Calculated properties

Calculations on In3Ru (space group P4_2/mnm, tetragonal) (strained +3.6% in shear between [001] and [110]) with PBEsol yield an E_strain of 6.007 meV per atom and a shearing stress (τ) of 2.422 GPa. With PBEsol, we obtain for InSe2V (space group P-6m2, hexagonal) (strained +0.75% in shear between [0001] and [1-100]) a DOS within ~0.2 eV of EF of 0.509 states/eV per atom, a ⟨vF⟩ of 3.580 10⁵ m/s, an E_strain of 0.045 meV per atom and a shearing stress (τ) of 0.089 GPa. With r²SCAN+rVV10, we obtain for Ge2In2STe4 (space group P-3m1) (remark: without LO-TO splitting) a highest optical phonon frequency at Γ of 199 cm^-1. With SevenNet-0 (machine-learned potential), we obtain for Pd2RhSc (space group P4/mmm, tetragonal) an E_f of -0.77 eV/atom. Calculations on C2NTi3 (space group I4/mmm, tetragonal) with r2SCAN yield a volume per atom of 9.9 A^3/atom. Calculations on AlCo (space group R-3m, rhombohedral) with PET-OMAD-S (machine-learned potential) yield a Voigt–Reuss–Hill shear modulus of 114.3 GPa, a VRH Young's modulus of 283.0 GPa, a second-order elastic constant C11 of 287.0 GPa, a second-order elastic constant C12 of 126.5 GPa, a second-order elastic constant C44 of 144.9 GPa and a Voigt-Reuss-Hill Poisson ratio ν_VRH of 0.238. When Co0.4989Al0.4989 (alloy, B2, Pm-3m) is measured, the Young's modulus is 296 GPa (polycrystal, 298 K, piezoelectric ultrasonic composite oscillator). With HSE06, we obtain for CdSiPBi (space group I212121) (-1.2% uniaxial strain along [010]) a volume per atom of 26.5 A^3/atom. Calculations on AgAlMo2Ru4 (space group R-3m, rhombohedral) (under uniaxial strain of -1.2% in the [0001] direction) with r2SCAN yield a volume per atom of 14.4 A^3/atom. Calculations on HfI6V (space group C2/m, monoclinic) ((0001) biaxial strain, ε = +1.5%) with r²SCAN+D3(BJ) yield a net magnetic moment μ of 0.00 Bohr magnetons per atom. With HSE06, we obtain for NbP2Ti (space group P-3m1, trigonal) a volume per atom of 15.5 A^3/atom. With r2SCAN, we obtain for GeSi5Sn4 (space group R3m, rhombohedral) (under an applied pressure of 2 GPa) a min. optical phonon freq. at Γ (imag. as negative) of 39.82 cm^-1. Calculations on S5Se3Ti2Zr2 (space group Cm, monoclinic) with r²SCAN+D3(BJ) yield a mass density of 4.249 g/cc, a unit cell dimension a of 11.84 Å, a lattice parameter b of 7.177 Å, a cell parameter along the c axis of 8.562 Å, an angle between the a and c axes of the conventional cell of 133.5 deg and a mean bond length at the S site for 3-fold coordination of 2.489 Å.